With r2SCAN+rVV10, we obtain for a surface Ir atom (bonded to 9 Ir, and to Cl of the adsorbate; 0.1 Å above the adsorbate-free surface's top heavy atom; one of 2 alike) beside intact adsorbed TaCl5 on clean Ir(111) surface (coverage 0.98 per nm²) a smallest bond length d(Ir–Ir) of 2.69 Å, a longest Ir–Ir bond of 2.77 Å and a surface–adsorbate Ir–Cl bond length of 2.41 Å.